{"formula": "MoC", "sg": "P-6m2, No. 187", "case": "vacancy-assisted Si migration, occupying the C lattice site, associated with a missing C atom", "xc": "r2SCAN meta-GGA", "QTAIM (Bader) net atomic charge of Si at the saddle point [e]": 0.16, "local magnetic moment on Si in the transition state [μ_B]": 0, "relaxation volume ΔV_rel at the transition state [Å3]": 11.2, "d_min(Si-Mo) at the TS [Å]": 2.31, "d_min(Si-C) at the TS [Å]": 2.85}
{"formula": "Y-doped tetragonal (P42/nmc) HfO2 with Y on 12.5% of cation sites and compensating vacancies on 3.12% of O sites", "case": "-2% biaxial strain relative to the polar phase's (111) plane, lowest-energy orientation for this phase, one Hf28Y4O62 SQS cell", "xc": "r2SCAN meta-GGA", "remark": "not checked against measurements; the tetragonal cell is distorted, and is tetragonal only on average", "computed bandgap energy (counting any defect levels) [eV]": 4.85}
{"formula": "perovskite BaZrO3 with 1 Ca substituting for Zr and 1 O vacancy per 8 formula units", "case": "stress-free Pm cell, most stable ordering found, pseudocubic frame with a ≤ b ≤ c, single-domain state at 0 K, strain held fixed", "xc": "DFT (PBEsol)", "remark": "the same calculation in r2SCAN+rVV10 missed its lab check; the cell is polar, so this may be a frozen ferroelectric's response", "⟨εs⟩": 44.8, "static dielectric constant along a": 49.4, "b-axis static dielectric constant": 44.0, "c-axis static dielectric constant": 41.1}
{"formula": "interstitial-type O defect near the boundary of non-crystalline HfO2 on non-crystalline InGaZnO4", "case": "in a-InGaZnO4 6.9 Å from interface 2, nearest neighbours 1 In + 1 O + 1 Zn when q = 0, 1 Ga + 3 Zn when q = -2", "xc": "TASK", "remark": "one site in one model; the glass itself may hold the carrier; includes a wider rearrangement of the stack; the defect moves or rebonds away from this site; not converged with the cell's size; its depth differs with its charge; the same calculation in HSE06 missed its lab check", "ε(0/-2) − E_VBM, a-InGaZnO4 [eV]": 0.73}
{"formula": "gaseous ScCl(OSiMe3)", "case": "name: chloro(trimethylsiloxo)scandium", "xc": "ωB97M-V//ωB97X-D3(BJ)", "remark": "not checked against measurements", "adiabatic electron affinity Eea [eV]": 1.18}
{"formula": "m-ZrO2", "case": "Mo_Zr, spin-1 center in the 0 charge state, symmetry close to C1", "xc": "PBEsol on HSE06 geometries", "total spin-up minus spin-down population of the Mo atoms [electrons]": 1.50, "total spin-up minus spin-down population of the O atoms [electrons]": 0.40, "total spin-up minus spin-down population of the Zr atoms [electrons]": 0.10}
{"formula": "H3PO4-mediated Ga–O bond scission in the Ga2O3 model cluster GaF2(H2O)-OGa(OH)2(H2O) in water", "case": "1 M etchant, 3 more waters treated explicitly, bond from the metal to the incoming group forms first", "xc": "r2SCAN-D4/SMD//B3LYP-D4", "remark": "this method missed its lab check; includes the metal's uptake of water; the metal may hold too few waters; forms with a further bridge, which can be much lower, were left out", "Gibbs free energy of the reactant complex relative to the separated reactants at 25 °C [kJ/mol]": -58.9, "Gibbs free energy change at 25 °C from the separated reactants to transition state 1 (Ga-O bond-forming step) [kJ/mol]": -27.1, "relative free energy of the pre-cleavage intermediate carrying a new non-aqua ligand on the metal (25 °C, sum of isolated reactants set to zero) [kJ/mol]": -66.3, "ΔG(isolated reactants → transition state 2) for cleavage of the Ga–O bond at 25 °C [kJ/mol]": -39.1, "Gibbs energy ΔG of the post-reactive complex relative to the reactants at infinite separation (25 °C) [kJ/mol]": -64.3}
{"formula": "MoSi2", "sg": "I4/mmm", "case": "cleavage through a sheet of N on Si sites in the (001) plane, C11b structure, 2.44 N per nm² or 1 per 4 primitive cells of the plane, neutral cell, cut between atomic planes 1.33 Å apart, with Si outermost on both sides, with N on the relaxed surface after cleaving", "xc": "r2SCAN meta-GGA", "partial charge on nitrogen from Bader analysis [e]": -1.66, "d_min(N-Si) [Å]": 1.823, "z(N) − z(topmost host atom) [Å]": -0.86}
{"formula": "a free-standing (101) film of 6 cation layers cut from tetragonal (P42/nmc) ZrO2", "case": "indexed on a 3.6 × 3.6 × 5.2 Å cell, bare, doped with 1 La for Zr and 1 F for O per 45 Å² cell, dopants in the second cation layer", "xc": "PBEsol on r2SCAN+rVV10 geometries", "remark": "the same calculation in r2SCAN+rVV10 missed its lab check", "segregation energy relative to the film center (negative if favorable) [eV per La]": -0.408}
{"formula": "hydroxylated monoclinic HfO2(-111) slab carrying 2.3 terminal OH groups, 2.3 bridging OH groups and 2.3 H2O molecules per square nanometer of surface", "case": "C atom (bonded to 3 H and C) of intact adsorbed EtOH, adsorbate coverage of 0.76 per nm²", "xc": "r2SCAN+rVV10", "C–H bond length [Å]": 1.09, "length of the C–C bond [Å]": 1.51, "z − z(top heavy atom of the adsorbate-free surface) [Å]": 2.7}
{"formula": "one extra Sc atom in carbon-doped silicon oxide (SiCOH) with a 1:3 methyl-to-Si ratio", "case": "charge state 0, ground-state site in each structural model, averaged over models", "xc": "DD-PBE0 on r2SCAN geometries", "remark": "not checked against measurements; the glass is a bond-switching model", "insertion energy relative to an isolated Sc atom [eV]": -2.00}
{"formula": "w-AlN", "case": "V_N–Hf_Al complex, total spin moment of 1 μB in the +1 charge state and 2 μB in the 0 charge state", "xc": "HISS + one-dimensional multiphonon theory with HSE06 coupling", "remark": "other routes probably dominate; such values missed their lab check badly, and real capture can be far faster", "direct nonradiative multiphonon electron capture cross section at T = 300 K, initial charge state +1 [cm²]": 1.1e-24}